Simulation summary

When the dissociation of MoOBr* into MoBr* and O* on the Si-terminated Mo3Si(110) surface precovered with 17.7 Si atoms/nm² (slab area 1.35 × 10⁻¹⁴ cm² per cell) is calculated with rev-vdW-DF2 (remark: the saddle has no imaginary mode on a rigid slab; the search may have missed a lower arrangement of the layer), the Mo-O bond length in the transition state (breaking bond) is 2.37 Å, the Bader charge on the adsorbate in the transition state (net) is -1.25 e and the ΔE_ZPE‡ for the forward reaction is -0.02 eV. We ran rev-vdW-DF2 on O atom transfer from adsorbed MoOI4 to the Si-terminated Mo5Si3(110) surface, leaving MoI4* (remark: the barrier may be far too high, as the path may not begin at the reactant's lowest pose) and found that its Mo-O bond length in the transition state (breaking bond) is 2.91 Å, its rigid-slab imaginary frequency at the first-order saddle point, given as a positive number is 77 cm^-1, its Bader charge on the adsorbate in the transition state (net) is -2.05 e and its ΔE_ZPE‡ for the forward reaction is -0.02 eV. When the reaction MoO2Br2* → MoOBr2* + O* on Mo(321) precovered with 7.2 CO per nm² (1.11 nm² cell) is calculated with rev-vdW-DF2 (remark: the layer rearranges into a higher form than its reference, and a lower one may exist), the Mo-O bond length in the transition state (breaking bond) is 2.58 Å, the rigid-slab imaginary frequency at the first-order saddle point, given as a positive number is 116 cm^-1, the Bader charge on the adsorbate in the transition state (net) is -2.18 e and the ΔE_ZPE‡ for the forward reaction is -0.02 eV.